Computed values

When YTh₂C (space group #164) is calculated with DFT (r2SCAN), the theoretical density is 8.52 g/cm3, the energy above the convex hull of competing phases is 102 meV per atom and the cohesion energy is 6.07 eV per atom.
We ran DFT (r2SCAN) on ZrAsTe (space group #71) and found that its theoretical density is 6.74 g/cm3, its energy above the convex hull of competing phases is -4 meV per atom, its cohesion energy is 4.63 eV per atom and its DOS at the Fermi level is 0.12 per eV per atom.
When bismoclite (BiOCl) is calculated with r²SCAN+rVV10, the theoretical density is 7.76 g/cm3, the energy above the convex hull of competing phases is -121 meV per atom and the cohesion energy is 3.74 eV per atom. In experiments on BiOCl (P4/nmm), the density is 7.717 g/cm³ (tetragonal, E0_1 type).
When Sr₂H₂IBr (space group #129) is calculated with r²SCAN+rVV10, the theoretical density is 4.52 g/cm3, the energy above the convex hull of competing phases is 11 meV per atom and the cohesion energy is 3.42 eV per atom.
When PdPS (space group #60) is calculated with optB86b-vdW, the theoretical density is 5.15 g/cm3 and the energy above the convex hull of competing phases is -58 meV per atom. Experiment gives it a density of 5.23 g/cm³ (PdPS type, 298 K, X-ray density).
We ran DFT (r2SCAN) on Pd2PtH2 (space group Cmc21) and found that its theoretical density is 12.90 g/cm3, its cohesion energy is 3.75 eV per atom and its DOS at the Fermi level is 0.256 per eV per atom.
When ZrSnTe (space group P4/nmm) is calculated with r²SCAN+rVV10, the theoretical density is 7.71 g/cm3, the energy above the convex hull of competing phases is -51 meV per atom, the cohesion energy is 4.81 eV per atom and the DOS at the Fermi level is 0.22 per eV per atom. In the lab, it shows a density of 7.826 g/cm³ (tetragonal, calculated from X-ray cell).
We ran DFT (PBEsol) on Sc₂TcZn (space group #225) and found that its theoretical density is 6.21 g/cm3 and its DOS at the Fermi level is 0.79 per eV per atom.
We ran DFT (r2SCAN) on CuScO₂ (space group #58) (NM calculation) and found that its theoretical density is 5.19 g/cm3 and its cohesion energy is 5.76 eV per atom.
When 1T-HfTe₂ (space group #164) is calculated with DFT (r2SCAN), the theoretical density is 7.38 g/cm3, the energy above the convex hull of competing phases is -144 meV per atom, the cohesion energy is 4.63 eV per atom and the DOS at the Fermi level is 0.08 per eV per atom.
We ran DFT (PBE) on Sr₃Tl₂Ge (space group #63) and found that its theoretical density is 5.96 g/cm3, its energy above the convex hull of competing phases is 37 meV per atom, its cohesion energy is 2.56 eV per atom and its DOS at the Fermi level is 0.38 per eV per atom.
We ran DFT (r2SCAN) on Ca2SF2 (space group P-3m1) and found that its theoretical density is 2.89 g/cm3, its energy above the convex hull of competing phases is 35 meV per atom and its cohesion energy is 5.27 eV per atom.
We ran DFT (r2SCAN) on RbLiHfTe₃ (space group #11) and found that its theoretical density is 5.40 g/cm3, its energy above the convex hull of competing phases is -9 meV per atom and its cohesion energy is 3.74 eV per atom.
We ran DFT (r2SCAN) on Cs2Te4O9 (space group P1) and found that its theoretical density is 5.03 g/cm3, its energy above the convex hull of competing phases is 52 meV per atom and its cohesion energy is 3.68 eV per atom.
When MgCdIn (space group #141) is calculated with DFT (r2SCAN), the theoretical density is 6.24 g/cm3, the cohesion energy is 1.81 eV per atom and the DOS at the Fermi level is 0.333 per eV per atom.
When ZnAl₂S₄ (space group #166) is calculated with DFT (r2SCAN), the theoretical density is 2.85 g/cm3, the energy above the convex hull of competing phases is 106 meV per atom and the cohesion energy is 4.02 eV per atom. When ZnAl2S4 (wurtzite, P63mc) is measured, the density is 2.65 g/cm³ (direct experimental density, not x-ray).
We ran DFT (r2SCAN) on Sr₃PbO₄ (space group #160) and found that its theoretical density is 6.35 g/cm3, its energy above the convex hull of competing phases is 12 meV per atom and its cohesion energy is 4.98 eV per atom.
We ran DFT (r2SCAN) on Os₂Be₇Si₂B (space group #160) and found that its theoretical density is 7.85 g/cm3, its energy above the convex hull of competing phases is 88 meV per atom, its cohesion energy is 5.12 eV per atom and its DOS at the Fermi level is 0.17 per eV per atom.
We ran r²SCAN+rVV10 on PbSn₂SeS₂ (space group #139) and found that its theoretical density is 6.28 g/cm3, its energy above the convex hull of competing phases is 81 meV per atom, its cohesion energy is 3.64 eV per atom and its DOS at the Fermi level is 0.01 per eV per atom.
We ran r²SCAN+rVV10 on Si₃As₂O₉ (space group #217) and found that its theoretical density is 3.52 g/cm3 and its cohesion energy is 5.72 eV per atom.
When BaHf₂S₄ (space group #10) is calculated with DFT (r2SCAN), the theoretical density is 6.01 g/cm3, the cohesion energy is 5.72 eV per atom and the DOS at the Fermi level is 0.363 per eV per atom.
When MoBeB (space group #63) is calculated with DFT (r2SCAN), the theoretical density is 6.31 g/cm3, the energy above the convex hull of competing phases is 185 meV per atom, the cohesion energy is 5.43 eV per atom and the DOS at the Fermi level is 0.42 per eV per atom.
When Zn₂NF (space group #19) is calculated with r²SCAN+rVV10, the theoretical density is 4.97 g/cm3, the energy above the convex hull of competing phases is -4 meV per atom and the cohesion energy is 3.29 eV per atom.
We ran DFT (r2SCAN) on Mg(SCN)₂ (space group #14) and found that its theoretical density is 1.95 g/cm3, its energy above the convex hull of competing phases is 235 meV per atom and its cohesion energy is 4.88 eV per atom.
When NaNbS2 (space group P63/mmc) is calculated with DFT (r2SCAN), the theoretical density is 4.18 g/cm3, the energy above the convex hull of competing phases is -53 meV per atom and the cohesion energy is 4.79 eV per atom.
When MgIn₂ (space group #139) is calculated with DFT (r2SCAN), the theoretical density is 5.88 g/cm3, the cohesion energy is 2.24 eV per atom and the DOS at the Fermi level is 0.39 per eV per atom.
When Tl₂Sn₂Se₃ (space group #166) is calculated with DFT (PBE), the theoretical density is 6.75 g/cm3, the energy above the convex hull of competing phases is 4 meV per atom, the cohesion energy is 3.01 eV per atom and the DOS at the Fermi level is 0.02 per eV per atom.
When YIrP (space group #187) is calculated with DFT (r2SCAN), the theoretical density is 9.16 g/cm3, the energy above the convex hull of competing phases is 68 meV per atom, the cohesion energy is 6.17 eV per atom and the DOS at the Fermi level is 0.64 per eV per atom.
When CaZnBeN₂ (space group #69) is calculated with DFT (r2SCAN), the theoretical density is 3.84 g/cm3, the energy above the convex hull of competing phases is 184 meV per atom and the cohesion energy is 4.11 eV per atom.
We ran r²SCAN+rVV10 on Mg₂MnAs₂ (space group #164) and found that its theoretical density is 4.10 g/cm3, its energy above the convex hull of competing phases is 100 meV per atom and its cohesion energy is 3.20 eV per atom.
We ran DFT (r2SCAN) on RuIrInSn3 (space group Pmm2) and found that its theoretical density is 9.94 g/cm3, its cohesion energy is 4.42 eV per atom and its DOS at the Fermi level is 0.657 per eV per atom.
When CsKCl2 (space group P4/mmm) is calculated with r²SCAN+rVV10, the theoretical density is 3.35 g/cm3, the energy above the convex hull of competing phases is 33 meV per atom and the cohesion energy is 3.36 eV per atom.